First-principles data

pristine Ni(111), ordered monolayer of the alcohol C4H10O (R-OH → RO* + ½ H2, R = butyl), 4.81 × 10¹⁴ molecules/cm², 1 per cell by BEEF-vdW on rev-vdW-DF2 geometries (remark: this kind of calculation missed its lab check; such changes were mostly too negative) -> overlayer-induced change in work function ΔW -2.05 eV
bare Pd(111), ordered monolayer of the amine C8H19N (R-NH2 → RNH2*, R = octyl), 4.36 molecules per nm², 2 per cell by optB88-vdW on rev-vdW-DF2 geometries (remark: this kind of calculation missed its lab check; r2SCAN+rVV10's magnetism here may be an artefact; such changes were mostly too negative; noisy by about 0.05 eV) -> overlayer-induced change in work function ΔW -2.91 eV
pristine (001) facet of monoclinic-phase ZrO2, ordered monolayer of the carboxylic acid C7H6O2 (R-COOH → RCOO* + H*, R = phenyl, H* on a surface anion), 3.73 × 10¹⁴ molecules/cm², 1 per cell by optB88-vdW on rev-vdW-DF2 geometries (remark: this kind of calculation missed its lab check; such changes were mostly too negative; the surface may rebuild to a lower form; includes a rearrangement of the surface) -> change in work function after coating, taken as the vacuum-level step with band bending neglected -1.99 eV
pristine Al(111), ordered monolayer of the carboxylic acid C7H6O2 (R-COOH → RCOO* + ½ H2, R = phenyl), 3.63 × 10¹⁴ molecules/cm², 1 per cell by BEEF-vdW on rev-vdW-DF2 geometries (remark: this kind of calculation missed its lab check; such changes were mostly too negative; a thicker slab binds a little more weakly) -> overlayer-induced change in work function ΔW -1.55 eV